Calculations on N₇Nb₅Ta₂ in C2/m, monoclinic with MACE-MPA-0 (machine-learned potential) yield an energy of formation of -1.0 eV per atom.
With PW91, we obtain for Ge₃S₂Se₂Sn in Imm2, orthorhombic (remark: doubtful: it includes the strain energy of another functional's geometry) an energy of formation of -0.3 eV per atom.
Calculations on Hf3ZrTi2N6 in Pm with PET-OMAD-S (machine-learned potential) yield an energy of formation of -1.9 eV per atom.
Calculations on Ag₂Cs₂S₄Ti in P4₂/mcm, tetragonal with LDA (remark: doubtful: it includes the strain energy of another functional's geometry) yield an energy of formation of -1.1 eV per atom.
Calculations on Cd₂Hg₂SSeTe₂ in Pmm2, orthorhombic with WC (remark: doubtful: it includes the strain energy of another functional's geometry) yield an energy of formation of -0.3 eV per atom.
Calculations on anatase-type zirconia in I4₁/amd, tetragonal with RPBE (remark: doubtful: it includes the strain energy of another functional's geometry) yield an energy of formation of -3.2 eV per atom. When ZrO2 (phase not stated) is measured, the formation enthalpy is -1098.2 kJ/mol, or -3.794 eV/atom.
Calculations on Al₂SeTe in P6̄m2, hexagonal with r2SCAN+D3(BJ) yield an energy of formation of -0.6 eV per atom.
With PBEsol, we obtain for YSc2AlN4 in Cccm (remark: doubtful: it includes the strain energy of another functional's geometry) an energy of formation of -1.6 eV per atom.